{"compound": "ordered Mg₀.₁₂₅Zn₀.₈₇₅Se", "space_group": "F4̄3m", "system": "P_Zn center, ordered-alloy host, Wyckoff position 24g, coordinated by 4 Se atoms (mean bond length 2.46 Å)", "method": "r2SCAN meta-GGA", "phosphorus Bader net charge at a total defect charge of +3 [e]": 0.54, "phosphorus Bader net charge at a total defect charge of +2 [e]": 0.48, "phosphorus Bader net charge at a total defect charge of +1 [e]": 0.48, "phosphorus Bader net charge at a total defect charge of 0 [e]": 0.30, "phosphorus Bader net charge at a total defect charge of -1 [e]": 0.06}